formula	symmetry	system	theory	remark	result	lab value
Ag3HF2	P-3m1	-	PET-MAD-S 1.6 (machine-learned potential)	-	elastic constant C44 7.23 GPa; Poisson's ratio (Hill average) 0.451; longitudinal speed of sound in a polycrystal 3.365 km/s; transverse speed of sound in a polycrystal 1.009 km/s; elastic Debye temperature 146.5 K	-
Hf3SiC	Pm-3m	-	LDA	-	volume 16.4 Å³/atom	-
GaHI	Immm	-	HSE06	-	calculated band gap 2.51 eV	-
HgZn2PbSe2Te2	Cm	-	HSE06	-	calculated band gap 1.68 eV	-
MoHfGe	Pnma	(010) in-plane biaxial strain of +0.5%	PBEsol	-	density of states within about 0.4 eV of the Fermi level 0.467 states/eV per atom; energy relative to the unstrained cell 0.688 meV/atom; mean in-plane stress, positive in tension 1.315 GPa	-
RhZrTi4	P4/mmm	-	HSE06	-	lowest optical phonon at the zone centre (negative if imaginary) 102.8 cm⁻¹	-
Cr4MnCaSe8	F-43m	-	HSE06	-	electron effective mass 0.37 m_e	-
BaSb2O6	P4/mmm	-	PET-OMAD-S (machine-learned potential)	-	lowest optical phonon at the zone centre (negative if imaginary) 93.75 cm⁻¹	-
W3MoS3Se5	P3m1	-2% biaxial strain in the (0001) plane	r2SCAN+D3(BJ)	without LO-TO splitting	highest zone-center phonon 430 cm-1	-
MoCr2Nb2Ta	Cmmm	(010) in-plane biaxial strain of +2.4%	HSE06	-	calculated band gap 0.00 eV	-
Al7Ag	Cmmm	-	LDA	-	density of states within about 0.2 eV of the Fermi level 0.326 states/eV per atom	-
Cu	Fm-3m	+3.6% shear strain between [001] and [110]	r2SCAN	-	density of states within about 0.2 eV of the Fermi level 0.285 states/eV per atom; mean Fermi velocity 11.40 10⁵ m/s; Drude plasma energy (mean over directions) 9.301 eV; resistivity times mean free path, ρλ (mean over directions) 6.530 10⁻¹⁶ Ω m²; energy relative to the unstrained cell 4.147 meV/atom; shear stress 3.317 GPa	unstrained Cu (Fm-3m): plasma energy 8.76 eV (Drude fit to optical data)